First-principles data

| Compound | Symmetry | Method | Electronic density of states near the Fermi level (within about 0.2 eV) [states/eV per atom] | Mean Fermi velocity ⟨v$_F$⟩ [10⁵ m/s] |
|---|---|---|---|---|
| Cd1 N1 Zr2 | R3m | vdW-DF2 | 0.577 | 3.360 |